Calculations on orthorhombic TaNb2CN2 (Immm) with PBEsol yield a length of lattice vector a of 3.118 angstrom, a b-axis length of 4.398 angstrom and a c of 9.350 angstrom.
Calculations on orthorhombic WMoS4 (Pmma) with PBE+D3(BJ) yield a length of lattice vector a of 12.10 angstrom, a b-axis length of 3.152 angstrom, a c of 5.459 angstrom, a density of 6.510 g/cc, an average nearest-neighbor distance of 2.401 angstrom and an avg. distance from W to its 6 NNs of 2.403 angstrom.